{"formula": "amorphous SiO2 with 1.4 free OH per nm²", "case": "etch step (*O)2SiF2 + HF(g) → (*O)SiF3 + *OH (HF breaking the Si-O back bond; once the site has reacted with 1 HF), at the Si that starts bonded to F at 1.58, F at 1.58, O at 1.59 and O at 1.60 Å, whose 1.60 Å bond breaks, 1.45 nm² cell", "xc": "r2SCAN+rVV10", "remark": "this method missed its lab check on barriers; one patch of a glass that a learned potential made; one site of one small amorphous model; the surface is metastable, as it has a lower form", "activation barrier (from the adsorbed state) [eV]": 0.97, "transition-state energy (relative to the separated reactants) [eV]": 0.44, "reverse barrier [eV]": 0.86}
{"formula": "gas-phase reaction P(nPr)3 → PH(nPr)2 + propene", "xc": "ωB97M-V//PBE0-D3(BJ)", "remark": "not checked against measurements", "activation enthalpy at 298 K (one step) [kJ/mol]": 306.2, "Gibbs energy of activation at 298 K and 1 bar (one step) [kJ/mol]": 304, "Gibbs energy of activation at 500 K and 1 bar (one step) [kJ/mol]": 302, "Gibbs energy of activation at 700 K and 1 bar (one step) [kJ/mol]": 299}
{"formula": "a-InGaO (In:Ga = 2:1)", "case": "O atom (bonded to 2 In and 1 Ga at 1.86 to 2.10 Å), quenched sample no. 1, free of defects", "xc": "r²SCAN", "remark": "such values missed their lab check; a learned potential made the glass", "quadrupole coupling C_Q of ¹⁷O [MHz]": 5.54, "field-gradient asymmetry η": 0.38}
{"formula": "single gas-phase pair of neutral Ne and Hf atoms", "case": "lowest of the calculated electronic states", "xc": "scalar-relativistic r2SCAN", "energy of the next electron configuration found above the lowest (0.25 Å apart) [eV]": 0.81, "energy of the next electron configuration found above the lowest (0.7 Å apart) [eV]": 0.29, "energy of the next electron configuration found above the lowest (0.8 Å apart) [eV]": 0.24, "energy of the next electron configuration found above the lowest (0.9 Å apart) [eV]": 0.73, "energy of the next electron configuration found above the lowest (1 Å apart) [eV]": 0.72, "energy of the next electron configuration found above the lowest (1.1 Å apart) [eV]": 0.72}
{"formula": "bare (111)-oriented Cu2O surface", "case": "ordered monolayer of the phosphonic acid C12H24F3O3P (R-PO(OH)2 → RPO3H* + H*, R = 12,12,12-trifluorododecyl, H* on a surface anion), surface density 2.15 molecules per nm², 2 in each cell", "xc": "BEEF-vdW on rev-vdW-DF2 geometries", "remark": "not checked against measurements; a non-stoichiometric surface may be more stable; a proton has passed between the heads, so the equation gives their average form; includes a rearrangement of the surface", "reaction energy per molecule (from the uncoated surface and the gas, negative if favourable) [eV]": -2.64}
{"formula": "the aqueous equilibrium [Fe(OH)2(H2O)4] ⇌ [Fe(OH)3(H2O)]⁻ + 2 H2O + H⁺", "xc": "PBE0-D3(BJ)/SMD//B3LYP-D4 with 12 explicit outer waters", "remark": "the same calculation in ωB97M-V/SMD missed its lab check; the method's mean absolute error on like measurements is 2.2 log units", "pKa at 25 °C": 10.1}
{"formula": "Rh(EtCp)(chd) adsorbed on Rh(211)", "case": "chd: 1,3-cyclohexadiene", "xc": "rev-vdW-DF2", "shortest bond from adsorbate Rh to surface Rh [Å]": 2.65, "shortest bond from adsorbate C to surface Rh [Å]": 2.14, "longest C-C bond length within the adsorbate [Å]": 1.54, "longest Rh-C bond length within the adsorbate [Å]": 2.37}
{"formula": "amorphous In-Ga-Zn oxide (In:Ga:Zn = 2:1:2)", "case": "O atom (neighbours Zn at 1.92 Å (which has 4 O), Zn at 1.94 Å (4 O), In at 2.01 Å (4 O); 3.12 Å from the defect) at an O vacancy (charge +2; the missing O was bonded to 3 In; nearest metals In at 2.5 Å, In at 2.5 Å, In at 2.5 Å, In at 3.3 Å and Zn at 3.4 Å)", "xc": "r²SCAN", "remark": "such values missed their lab check; a learned potential made the glass; includes a lasting rearrangement of the glass", "quadrupole coupling C_Q of ¹⁷O [MHz]": 6.09, "field-gradient asymmetry η": 0.60}
{"formula": "SiO2 on 4H-SiC(11-20)", "case": "Si atom (bonded to 4 O at 1.58 to 1.62 Å; 3.8 Å from the defect's centre; 3.3 Å into the amorphous SiO2 from the interface) at interstitial C (charge +2; 3.9 Å into the amorphous SiO2 from the interface) in a stack", "xc": "HSE06 ΔSCF", "remark": "atoms' shifts narrowly missed their lab check; one small model of the interface; includes a wider rearrangement of the stack; not converged with the cell's size; the frozen core made Si's shifts 12% too large in test molecules", "core-level Si 2p binding-energy shift (relative to the same atom without the defect) [eV]": 0.18}
{"formula": "BH3 adsorbed on Mo(110)", "xc": "rev-vdW-DF2", "zero-point energy change on adsorption [eV]": 0.06, "net Bader charge on the adsorbate [e]": -0.71, "work function change on adsorption (one adsorbate per 1.12 nm²) [eV]": -0.05, "highest harmonic wavenumber of the adsorbate [cm-1]": 2048}
{"formula": "ZnO (wurtzite), Na content 8.33% and In content 8.33% of cation sites", "case": "0 GPa, Zn40Na4In4O48 quasirandom supercell, single configuration", "xc": "r2SCAN+rVV10", "mean Bader charge of Zn [e]": 1.28, "mean Bader charge of Na [e]": 0.86, "mean Bader charge of In [e]": 1.84, "mean Bader charge of O [e]": -1.29}
{"formula": "Cu", "sg": "Fm-3m", "case": "solute Pb on the (100) surface, unreconstructed, with the step along [011], on the vicinal (9 -1 1) surface with terraces 11.4 Å wide, one Pb per 7.6 Å of step", "xc": "RPBE on rescaled PBEsol geometries", "remark": "not checked against measurements", "binding energy to the step (from its best terrace site to its best step site, positive if it gathers at steps) [eV]": 0.07, "change in the step energy per length (on moving the Pb from the terrace to the step) [meV/Å]": -9, "log10 of the ratio of its best step site's occupancy to its best terrace site's (dilute Boltzmann estimate at 25 °C)": 1.2, "log10 of the ratio of its best step site's occupancy to its best terrace site's (dilute Boltzmann estimate at 200 °C)": 0.8, "log10 of the ratio of its best step site's occupancy to its best terrace site's (dilute Boltzmann estimate at 400 °C)": 0.5}
{"formula": "gaseous Se(NCO)2", "case": "name: bis(isocyanato)selenium", "xc": "ωB97M-V without VV10//ωB97X-D3(BJ)", "remark": "not checked against measurements", "mean static electronic polarizability [Å³]": 10.4}
{"formula": "missing O atom near the interface of amorphous HfO2 with amorphous InGaZn4O7", "case": "0.8 Å into the amorphous HfO2 from interface 2, total charge +2, reaction: H in the O vacancy + H on a nearby anion → the vacancy + H2", "xc": "r²SCAN", "remark": "one path at one site in one model; the reactants have a lower arrangement; not checked against measurements", "forward barrier [eV]": 0.15}
{"formula": "amorphous In-Ga-Zn-O (In:Ga:Zn = 1:3:6)", "case": "O atom (neighbours Zn at 1.85 Å (which has 3 O), Zn at 1.90 Å (4 O), Zn at 1.94 Å (4 O); 2.81 Å from the defect) at an O vacancy (charge 0; the missing O was bonded to 1 In, 1 Ga and 1 Zn; nearest metals Ga at 1.7 Å, In at 1.8 Å, Zn at 2.5 Å, Zn at 3.3 Å and Zn at 3.5 Å)", "xc": "HSE06 on r2SCAN geometries", "remark": "such values missed their lab check; a learned potential made the glass", "quadrupole coupling C_Q of ¹⁷O [MHz]": 4.57, "field-gradient asymmetry η": 0.57}
{"formula": "HfO2(-111) (monoclinic, fluorinated, F coverage 18.3 nm⁻²)", "case": "surface F atom (bonded to 2 Hf; 0.5 Å below the adsorbate-free surface's top heavy atom) beside intact adsorbed SiMe3(NMe2), θ = 0.76 nm⁻²", "xc": "r2SCAN on r2SCAN+rVV10 geometries", "remark": "the surface is metastable, as it has a lower form; a bond of the surface opens", "Bader charge of F (ground state) [e]": -0.75, "Bader charge of F (with the core hole, counting its charge) [e]": -0.01}